First-principles data

We ran PBEsol on HSE06 geometries on a vacancy of Zr in monoclinic ZrO2 (P21/c) (charge -1, spin 1/2, about C1 symmetry, nucleus: Zr with 7 O at 1.92 to 2.75 Å, 2.75 Å from the atom with the most spin) (remark: the state is in doubt; the isotropic part lacks core polarization) and found that its ⁹¹Zr anisotropic hyperfine coupling constant b (A∥ = a + 2b) is 0.12 MHz.
We ran DD-PBE0 on HSE06 geometries on Cu on Hf's site in HfZrO4 (Pc) (polar orthorhombic phase, Hf and Zr in alternate (001) planes, charge -1, spin 1, about C1 symmetry, nucleus: Zr with 7 O at 2.04 to 2.28 Å, 3.5 Å from the atom with the most spin) (remark: hardly checked against measurements for such a metal; the isotropic part lacks core polarization) and found that its ⁹¹Zr anisotropic hyperfine coupling constant b (A∥ = a + 2b) is -1.47 MHz.